DFT results

- PdAl2 [Fm-3m]: DFT (r2SCAN) volume per atom 17.1 Å³/atom
- BaSrSn2S4 [P2/m]: PET-OMat-S (machine-learned potential) volume per atom 28.2 Å³/atom
- MgLa2 [Cmcm], +1% isotropic strain within the (001) plane: hybrid DFT (HSE06) volume per atom 34.9 Å³/atom
- Mg2HfZrRh4 [P4/mmm]: DFT (PBEsol) volume per atom 15.7 Å³/atom
- Co2PtAl3 [P4/mmm]: DFT (r2SCAN) volume per atom 12.3 Å³/atom
- TaW5 [Cmmm], -3.6% uniaxial strain along [001]: vdW-DF3-opt2 volume per atom 15.9 Å³/atom
- Sn2Zn2SeTe3 [R3m]: rVV10 volume per atom 30.3 Å³/atom
- K3H2F [Immm], P = 3 GPa: hybrid DFT (HSE06) volume per atom 18.9 Å³/atom
- YHf2N3 [P-3m1], under uniaxial strain of +1% in the [0001] direction: DFT (r2SCAN) volume per atom 12.5 Å³/atom
- Ba2N2F [C2/c]: vdW-DF3-opt2 volume per atom 19.7 Å³/atom
- Hf3Cu2 [I4/mmm], P = 4 GPa: HISS volume per atom 17.7 Å³/atom
- MgCN2 [R-3m], under uniaxial strain of -0.8% in the [11-20] direction: hybrid DFT (HSE06) volume per atom 10.8 Å³/atom
- ScZrRuPt [F-43m]: r2SCAN+rVV10 volume per atom 17.3 Å³/atom
- HgTlAlSeTe3 [P1]: DFT (PBEsol) volume per atom 31.6 Å³/atom
- MgLi2SiSSe3 [Cm]: DFT-LDA volume per atom 21.4 Å³/atom
- CuIn [P6_3/mmc], under uniaxial strain of -3% in the [1-100] direction: MACE-MPA-0 (machine-learned potential) volume per atom 19.3 Å³/atom